bare monoclinic ZrO2(-111), etch step *ZrCl + *O + HCl(g) → *ZrCl-Cl + *O-H (HCl splitting its H-Cl bond; once the site has reacted with 1 HCl), 1.33 nm² cell | r2SCAN+rVV10 | length of the Zr–Cl bond formed in the reaction, in the product geometry: 2.85 angstrom